- isolated Cu adatom on Cu(100) biaxially stretched by 3%: transition-state theory on PBEsol with r²SCAN+rVV10's prefactor (remark: not checked against measurements; the prefactor is assumed, and may be tenfold off) single-path rate of place exchange between adatom and surface atom at 25 °C 170 s⁻¹, single-path rate of place exchange between adatom and surface atom at 100 °C 21000 s⁻¹, single-path rate of place exchange between adatom and surface atom at 250 °C 4.9e+06 s⁻¹, single-path rate of place exchange between adatom and surface atom at 400 °C 1e+08 s⁻¹